Computed values

CaGeN2 [I-42d]
functional: G0W0 with spin-orbit coupling
calculated band gap: 4.26 eV

GaCu3S4 [I-42m]
functional: DFT (r2SCAN)
shear modulus: 27 GPa
Young's modulus: 72 GPa